With GGA-PBEsol, we obtain for GeTe (R3m, No. 160) (polar rhombohedral structure, in tension along [0001], other stresses relaxed) (remark: not checked against measurements; the functionals may not fail in the same way) a nominal tensile strain at the stress maximum of 15 %. With RPBE, we obtain for Pd2Al3 (P-3m1) (D513 structure, in tension along [0001], other stresses relaxed) (remark: not checked against measurements) a nominal tensile strain at the stress maximum of 16.1 %. With r²SCAN, we obtain for NbLiO₃ (R3c, No. 161) (structure type LiNbO₃, tensile axis ∥ [101̄1], other σij = 0) (remark: not checked against measurements; the structure may change to another form before the highest stress; in r2SCAN an instability sets in before the peak) a nominal tensile strain at the stress maximum of 20 %. With RPBE, we obtain for TiN (Fm3̄m, No. 225) (under uniaxial tension along [221], all other stress components relaxed) (remark: not checked against measurements; in r2SCAN an instability sets in before the peak) a nominal tensile strain at the stress maximum of 30 %. With r²SCAN, we obtain for CoSi2 (Fm-3m) (fluorite-type structure, in tension along [111], other stresses relaxed) (remark: not checked against measurements; the structure may change to another form before the highest stress; a finer k-mesh gives an earlier, lower first peak; in r2SCAN an instability sets in before the peak) a nominal tensile strain at the stress maximum of 32.5 %. With GGA-PBEsol, we obtain for W (Im3̄m, No. 229) (under uniaxial tension along [211], all other stress components relaxed) (remark: not checked against measurements) a nominal tensile strain at the stress maximum of 15.8 %. Calculations on TaN (P6̄m2, No. 187) (structure type WC, tensile axis ∥ [101̄1], other σij = 0) with GGA-PBEsol (remark: not checked against measurements) yield a nominal tensile strain at the stress maximum of 11.5 %. With RPBE, we obtain for MoSi₂ (I4/mmm, No. 139) (C11b-type, [100] tensile loading, transverse and shear stresses relaxed) (remark: not checked against measurements; in r2SCAN an instability sets in before the peak) a nominal tensile strain at the stress maximum of 15 %. With GGA-PBEsol, we obtain for AlRu (Pm3̄m, No. 221) (under uniaxial tension along [111], all other stress components relaxed) (remark: not checked against measurements; in r2SCAN an instability sets in before the peak) a nominal tensile strain at the stress maximum of 17.5 %. Calculations on Si₃N₄ (P6₃/m, No. 176) (β-Si₃N₄ type, [0001] tension, other stress components relaxed) with RPBE (remark: not checked against measurements) yield a nominal tensile strain at the stress maximum of 22.5 %. With GGA-PBEsol, we obtain for Ge (Fd3̄m, No. 227) (under uniaxial tension along [111], all other stress components relaxed) (remark: not checked against measurements) a nominal tensile strain at the stress maximum of 18.7 %. Calculations on CdTe (F4̄3m, No. 216) (under uniaxial tension along [111], all other stress components relaxed) with r²SCAN (remark: not checked against measurements) yield a nominal tensile strain at the stress maximum of 15.7 %. With GGA-PBEsol, we obtain for Ga2O3 (C2/m) (β-gallia-type structure, axes b < c < a, β = 104°, in tension along [10-1], other stresses relaxed) (remark: not checked against measurements; in r2SCAN an instability sets in before the peak) a nominal tensile strain at the stress maximum of 10.6 %. Calculations on WSi2 (I4/mmm) (C11b structure, in tension along [001], other stresses relaxed) with RPBE (remark: not checked against measurements; in r2SCAN an instability sets in before the peak) yield a nominal tensile strain at the stress maximum of 17.5 %. Calculations on HfO₂ (P2₁/c, No. 14) (monoclinic baddeleyite phase, a < b < c, β = 100°, [100] tension, all other stress components relaxed) with GGA-PBEsol (remark: not checked against measurements; the crystal gives way abruptly) yield a nominal tensile strain at the stress maximum of 12.2 %. With rev-vdW-DF2, we obtain for C (P63/mmc) (graphitic structure, in tension along [10-10], other stresses relaxed) (remark: not checked against measurements) a nominal tensile strain at the stress maximum of 20 %. With RPBE, we obtain for CaF₂ (Fm3̄m, No. 225) (C1 (fluorite) structure, fully relaxed tensile deformation in the [100] direction) (remark: not checked against measurements; in r2SCAN an instability sets in before the peak) a nominal tensile strain at the stress maximum of 50 %. Calculations on SiO₂ (P3₁21, No. 152) (α-quartz structure, uniaxial tension along [21̄1̄3], all other stress components relaxed) with GGA-PBEsol (remark: not checked against measurements; the indices depend on the axes' setting, which may be turned 180° about c from the usual one; the crystal gives way abruptly) yield a nominal tensile strain at the stress maximum of 29.4 %. With RPBE, we obtain for Au (Fm3̄m, No. 225) (under uniaxial tension along [110], all other stress components relaxed) (remark: not checked against measurements; so low a stress is rough, and there may be a later peak) a nominal tensile strain at the stress maximum of 5.0 %. With r²SCAN, we obtain for Ti (P63/mmc) (in tension along [2-1-10], other stresses relaxed) (remark: not checked against measurements; in r2SCAN the structure is unstable, or nearly so, even before it's strained; sensitive to the electronic smearing; earlier instabilities weren't tested) a nominal tensile strain at the stress maximum of 6.2 %. Calculations on Al₂O₃ (R3̄c, No. 167) (corundum-type, [0001] tensile loading, remaining stresses kept at zero) with GGA-PBEsol (remark: not checked against measurements; in r2SCAN an instability sets in before the peak) yield a nominal tensile strain at the stress maximum of 20 %. Calculations on GaN (P63mc) (wurtzite structure, in tension along [10-11], other stresses relaxed) with r²SCAN (remark: not checked against measurements) yield a nominal tensile strain at the stress maximum of 17.5 %. Calculations on WC (P-6m2) (WC-type structure, in tension along [10-10], other stresses relaxed) with GGA-PBEsol (remark: not checked against measurements) yield a nominal tensile strain at the stress maximum of 22.5 %. Calculations on TiBaO₃ (P4mm, No. 99) (tetragonal perovskite structure, in tension along [100], other stresses relaxed) with GGA-PBEsol (remark: not checked against measurements; in r2SCAN the structure is unstable, or nearly so, even before it's strained; earlier instabilities weren't tested) yield a nominal tensile strain at the stress maximum of 25 %.